Compound & System & Theory & Remark & Result \\
\hline
V_O + N near the interface of a-Al2O3 on a-In3GaZn2O8 & 0.6 angstroms inside the In3GaZn2O8 (amorphous) from interface 2 & HSE & one site in one model; the glass itself may hold the carrier; includes a wider rearrangement of the stack; this method missed its lab check & transition level above valence band of amorphous In3GaZn2O8 (+3/+1) 1.45 eV; transition level above valence band of amorphous In3GaZn2O8 (+3/0) 1.52 eV \\
Al on In's site with added H near the interface of amorphous HfO2 on amorphous In3GaZn2O8 & 1.5 Å into the amorphous In3GaZn2O8 from interface 1 & r²SCAN & one site in one model; one charge is only metastable; the passivant doesn't stay bonded at the defect; its depth differs with its charge; the same calculation in HSE06 missed its lab check & transition level above valence band of amorphous In3GaZn2O8 (+1/0) 4.55 eV; transition level above valence band of amorphous In3GaZn2O8 (+1/-1) 2.50 eV \\